DFT results

formula	symmetry	system	theory	mean initial-state Ti 2p3/2 core-level binding energy [eV]	largest initial-state Ti 2p3/2 core-level shift between any two sites [eV]
Ti(CO3)2	P21/c	element: Ti	r2SCAN, initial state alone	454.48	0.00